compound  symmetry  functional  remark  highest-frequency Γ mode without LO–TO splitting [cm^-1]
Zr2SiC3  Cm  PET-OMat-S (machine-learned potential)  without LO-TO splitting  997